Computed values

LAK on r2SCAN geometries run on InGaZnO4 in the amorphous state, O atom (bonded to 2 In and 2 Ga; 2.94 Å from the defect) at an O vacancy holding two H (charge 0; as two H on metals; the missing O was bonded to 3 In and 1 Zn; nearest metals In at 2.1 Å, In at 2.3 Å, Zn at 2.3 Å, In at 2.4 Å and Zn at 2.9 Å) (remark: such values missed their lab check; a learned potential made the glass; includes a lasting rearrangement of the glass) finished: ¹⁷O quadrupole coupling constant (C_Q) = 1.84 MHz